Simulation summary

When Cd2GeSiN4 (I-4) (lattice fixed to that of Zn2GeSiN4) is calculated with evGW0@r2SCAN, the computed lowest direct band-gap energy E_dir is 3.841 eV.

When MgNaAsO4 (I-4) is calculated with HISS, the computed lowest direct band-gap energy E_dir is 7.092 eV.

We ran HSE on Ga4C3 (R-3m) (-1.6% (0001) biaxial strain) and found that its computed lowest direct band-gap energy E_dir is 2.245 eV, its energy difference ΔE with respect to the unstrained lattice is 8.744 meV per atom and its mean biaxial stress (tension positive) is -7.328 GPa.

We ran HSE on Al3In2As3P2 (R3m) (at 4.5 GPa) and found that its computed lowest direct band-gap energy E_dir is 2.566 eV.